First-principles data

At the ωB97M-V//r2SCAN+rVV10 level, the reaction PH3 → PH2* + H* (opening one of the surface's Si-Si bonds) on Cl-passivated Si(100)-2×1 with each dimer atom bonded to one Cl (surface cell area 1.18 nm²) (remark: r2SCAN+rVV10 missed its lab check on barriers) shows an activation energy from the adsorbed state of 2.03 eV and an energy of the transition state with respect to the separated reactants of 1.87 eV.
According to HSE06-D3(BJ)//r2SCAN+rVV10, the reaction H(g) + F* → HF(g) (abstraction by a radical) at a surface C atom at a step's edge on stepped 4H-SiC(0001) surface with bilayer steps, H-terminated except at the reaction site (H on an adjacent C, 2.62 nm² surface cell) (remark: r2SCAN+rVV10 missed its lab check on barriers; a barrierless path may exist) has an activation barrier relative to the adsorbed state of 0.70 eV, an ETS − E(separated reactants) of 0.67 eV, a reverse reaction barrier relative to the adsorbed product state of 2.67 eV and an Ea,overall incl. desorption (largest energy increase from any state to a later one) of 0.70 eV.
According to HSE06-D3(BJ)//r2SCAN+rVV10, the reaction O-H* + GeCl4 → O-GeCl3* + HCl (first ligand exchange) on (101)-oriented alpha-cristobalite SiO₂ with a silanol number of 4.9 OH/nm2 (all single silanols) (cell area 1.63 nm²) (remark: r2SCAN+rVV10 missed its lab check on barriers; a higher saddle may lie on the way) has an energy barrier relative to the adsorbed reactants of 0.82 eV, a barrier height measured from the separated reactants of 0.31 eV, a reverse barrier height measured from the adsorbed product state of 0.83 eV and an overall ΔE‡ including the desorption step (greatest rise from any state to any that follows it) of 0.82 eV.
According to rev-vdW-DF2//r2SCAN+rVV10, the etch step (*N)2(*NH)SnF + H2O(g) → (*N)2SnF(OH)···*NH2 (H2O adding across the Sn-N back bond (to *NH); Sn in place of the reacting Si atom) on β-Si₃N₄(0001) with a mixed termination of 6.0 NH₂ nm⁻² and 6.0 NH nm⁻² (cell area 1.50 nm²) (remark: r2SCAN+rVV10 missed its lab check on barriers) has an activation barrier relative to the adsorbed reactants of 0.57 eV, an energy of the transition state with respect to the infinitely separated reactants of 0.14 eV, an Ea (reverse) of 0.92 eV and an overall activation energy (maximum energy increase from any state to any subsequent state) of 0.57 eV.
According to rev-vdW-DF2//r2SCAN+rVV10, the etch step (*Ge)2(*GeH)Si(OH) + H2O(g) + H2O(g) → (*Ge)(*GeH)Si(OH)2 + *GeH + H2O(g) (H2O breaking the Si-Ge back bond, with a second H2O as the proton's relay) on Si0.5Ge0.5(100)-(2×1), with one H on each dimer atom (at the Si that starts bonded to O at 1.66, Ge at 2.39, Ge at 2.39 and Ge at 2.46 Å, whose 2.39 Å bond breaks, 1.22 nm² cell) (remark: r2SCAN+rVV10 missed its lab check on barriers; one random arrangement of the alloy) has an activation barrier relative to the adsorbed reactants of 1.34 eV, an energy of the transition state with respect to the infinitely separated reactants of 0.43 eV and an activation energy of the reverse reaction starting from the adsorbed products of 1.08 eV.
At the rev-vdW-DF2//r2SCAN+rVV10 level, the reaction CoCp(CO)2 → Co(C5H5)(CO)* + CO (CoCp(CO)2 = dicarbonyl(cyclopentadienyl)cobalt) on amorphous Al₂O₃ with 7.2×10¹⁴ OH/cm² (surface cell area 1.11 nm²) (remark: r2SCAN+rVV10 missed its lab check on barriers; includes a surface proton's move; one patch of a glass that a learned potential made; the slab has a lower form) shows an activation energy from the adsorbed state of 1.66 eV.